DFT results

1. AuLiPd6Pt4 in I4/mmm: PBEsol bulk modulus 200 GPa